DFT results

1. orthorhombic MoHfGe (#62), +1% uniaxial strain along [010]: DFT (PBEsol) min. optical phonon freq. at Γ (imag. as negative) 83.80 1/cm
2. tetragonal AgLaOSe (#129): DFT (PBEsol) min. optical phonon freq. at Γ (imag. as negative) 46.73 1/cm